Computed values

Within r2SCAN+rVV10, atomic N adsorbed on bare rutile TiO2(110) (coverage 0.87 per nm²) (remark: at best metastable, as a reacted form is lower in r2SCAN+rVV10) is found to have a surface deformation energy of 1.08 eV, an adsorbate-surface interaction energy relative to the deformed fragments of -2.28 eV, a nonlocal vdW term of the adsorption energy of -0.14 eV, a zero-point energy change upon adsorption (ΔZPE) of 0.09 eV and a highest-frequency harmonic mode of the adsorbate of 967 cm^-1.

MeOH adsorbed on bare cubic TaN(100), distorted (molecular adsorption, coverage 0.65 nm⁻²) was studied in r2SCAN+rVV10 (remark: the thin slab distorts; the surface is metastable, as it has a lower form), where its surface deformation energy equals 0.08 eV, its distortion energy of the adsorbate, E_dist,ads equals 0.03 eV, its adsorbate-surface interaction energy relative to the deformed fragments equals -1.35 eV, its nonlocal vdW term of the adsorption energy equals -0.24 eV, its zero-point energy change upon adsorption (ΔZPE) equals 0.06 eV and its highest-frequency harmonic mode of the adsorbate equals 3487 cm^-1.

Within r2SCAN+rVV10, tBuNH2 adsorbed on bare Cu(111) (molecular adsorption, coverage 1.14 nm⁻²) is found to have a surface deformation energy of 0.09 eV, a distortion energy of the adsorbate, E_dist,ads of 0.04 eV, an adsorbate-surface interaction energy relative to the deformed fragments of -1.23 eV and a nonlocal vdW term of the adsorption energy of -0.42 eV.

BuSH adsorbed on amorphous Si3N4 with 4.3 NH2 and 4.3 NH per nm² (molecular adsorption, coverage 0.86 nm⁻²) was studied in r2SCAN+rVV10 (remark: one small patch, and a learned potential made the glass; the surface is metastable, as it has a lower form), where its surface deformation energy equals 0.03 eV, its distortion energy of the adsorbate, E_dist,ads equals 0.02 eV, its adsorbate-surface interaction energy relative to the deformed fragments equals -0.81 eV and its nonlocal vdW term of the adsorption energy equals -0.37 eV.

HfI4 adsorbed on a free monolayer of MoS2 (coverage 0.72 per nm², intact) was studied in r2SCAN+rVV10, where its surface deformation energy equals 0.00 eV, its distortion energy of the adsorbate, E_dist,ads equals 0.00 eV, its adsorbate-surface interaction energy relative to the deformed fragments equals -0.56 eV, its nonlocal vdW term of the adsorption energy equals -0.46 eV, its zero-point energy change upon adsorption (ΔZPE) equals 0.01 eV and its highest-frequency harmonic mode of the adsorbate equals 218 cm^-1.

HCl adsorbed on hydroxylated α-Al2O3(0001), with 15.3 bridging OH per nm² (coverage 0.73 per nm², intact) was studied in r2SCAN+rVV10 (remark: at best metastable, as a reacted form is lower in r2SCAN+rVV10), where its surface deformation energy equals 0.19 eV, its distortion energy of the adsorbate, E_dist,ads equals 0.14 eV, its adsorbate-surface interaction energy relative to the deformed fragments equals -0.83 eV, its nonlocal vdW term of the adsorption energy equals -0.12 eV, its zero-point energy change upon adsorption (ΔZPE) equals 0.05 eV and its highest-frequency harmonic mode of the adsorbate equals 1724 cm^-1.

Within r2SCAN+rVV10, TaF5 adsorbed on bare Ru(0001) (coverage 0.99 per nm², intact) is found to have a surface deformation energy of 0.09 eV, a distortion energy of the adsorbate, E_dist,ads of 1.99 eV, an adsorbate-surface interaction energy relative to the deformed fragments of -3.47 eV, a nonlocal vdW term of the adsorption energy of -0.52 eV, a zero-point energy change upon adsorption (ΔZPE) of 0.00 eV and a highest-frequency harmonic mode of the adsorbate of 665 cm^-1.

Mo(CO)6 adsorbed on bare monoclinic ZrO2(-111) (coverage 0.75 per nm², intact) was studied in r2SCAN+rVV10, where its surface deformation energy equals 1.61 eV, its distortion energy of the adsorbate, E_dist,ads equals 2.14 eV, its adsorbate-surface interaction energy relative to the deformed fragments equals -5.16 eV and its nonlocal vdW term of the adsorption energy equals -0.62 eV.